First-principles data

[ensemble Monte Carlo (on r²SCAN's valleys corrected by HSE06)] Y2TeSe2 (space group Immm): electron drift velocity v_d at E = 100 kV/cm = 0.70 10⁷ cm/s